According to HSE06@PBE, B6Sb5N (P31m, No. 157) has a calculated smallest direct gap of 1.265 eV.
According to PBE, CoVAs2 (Pmn21, No. 31) has a magnetic moment of 0.44 μB per atom.
At the MACE-MPA-0 (machine-learned potential) level, Co3PdNi2 (P3m1, No. 156) shows a bulk modulus of 197 GPa.
According to MACE-MPA-0 (machine-learned potential), Sr2TiPbO6 (P4/mmm, No. 123) has a volume of 13.9 Å³ per atom.
According to HSE06, Hf3PtS8 (R-3m) has a calculated smallest direct gap of 1.702 eV.
At the PBEsol level, Pb3ZrTi2O9 (P4mm, No. 99) (under biaxial strain of +2% in the (001) plane) shows a lattice constant a of 4.032 Å, a lattice constant c of 12.23 Å, a density of 7.957 g/cm³, a mean distance to the nearest neighbour of 2.062 Å, a shortest distance from Zr to its first shell of neighbours of 1.980 Å and a longest distance from Zr to its first shell of neighbours of 2.060 Å.
At the PBEsol level, Ba2ScTaO6 (P4/mmm, No. 123) (ε_[100] = +1%, uniaxial) (remark: without LO-TO splitting) shows a highest zone-center phonon of 756 cm⁻¹.
At the PBEsol level, HgZnS2 (P63mc) shows a volume of 22.1 Å³ per atom.
According to PET-OMat-S (machine-learned potential), Ag2CuSn (Fm-3m, No. 225) has a formation energy of 0.10 eV per atom.
At the LAK level, Fe2CoNi (Pmmm, No. 47) shows a calculated band gap of 0.00 eV.
At the PBE level, ordered ZnSe0.5Te0.5 (P3m1, No. 156) shows a volume of 26.5 Å³ per atom.
According to r2SCAN, ordered Ge0.25Si0.75O2 (C2/m, No. 12) has an electron effective mass of 0.48 electron masses.
At the PET-OMat-S (machine-learned potential) level, sinoite (disilicon dinitride oxide) (ε_[100] = -2%, uniaxial) (remark: without LO-TO splitting) shows a highest zone-center phonon of 1068 cm⁻¹.
According to PBE+U, Mn2Sb3V3O14 (R-3m) has a largest spin moment on one atom of 4.600 μB.
At the WC level, SnGe (Pmna) (-0.5% biaxial strain in the (001) plane) shows a density of states within about 0.2 eV of the Fermi level of 0.097 states/eV per atom, an energy relative to the unstrained cell of 0.337 meV/atom and a mean in-plane stress, positive in tension of -0.403 GPa.
According to PBE, MnGeTe2 (Pmmm, No. 47) has a magnetic moment of 0.00 μB per atom.
At the PBEsol level, ScTaIn2As2 (F222, No. 22) (+2.25% biaxial (001) strain at constant perpendicular cell length) shows a mean distance to the nearest neighbour of 2.809 Å, a shortest distance from As to its first shell of neighbours of 2.809 Å and a longest distance from As to its first shell of neighbours of 3.136 Å.
At the CHGNet 0.3.0 (machine-learned potential) level, Ca3Hg2 (P4/mbm, No. 127) shows a volume of 30.9 Å³ per atom.
At the PBE level, InGaSeTe (Fmmm, No. 69) (remark: without LO-TO splitting) shows a highest zone-center phonon of 256 cm⁻¹.
At the PBE level, ordered RuP0.5As0.5 (Pmc21, No. 26) (sheared by +4.5% between the [010] and [001] axes) shows a density of states within about 0.2 eV of the Fermi level of 0.548 states/eV per atom, an energy relative to the unstrained cell of 5.992 meV/atom and a shear stress of 2.860 GPa.
According to LDA, MnNiP (P-62m, No. 189) (under biaxial strain of +3% in the (0001) plane) has a lattice constant a of 5.895 Å, a lattice constant c of 3.260 Å, a density of 7.343 g/cm³, a mean distance to the nearest neighbour of 2.255 Å, a shortest distance from Mn to its first shell of neighbours of 2.338 Å and a longest distance from Mn to its first shell of neighbours of 2.626 Å.
According to r2SCAN, AlB2-type VB2 (P6/mmm) has a bulk modulus of 295 GPa. When it is measured, the bulk modulus is 286 GPa.
According to PBE, Ho3Co4P4 (Immm, No. 71) has a volume of 14.7 Å³ per atom.
At the r2SCAN level, Ni3Ag3In2 (R3m, No. 160) (under an applied pressure of 20 GPa) shows a calculated band gap of 0.00 eV.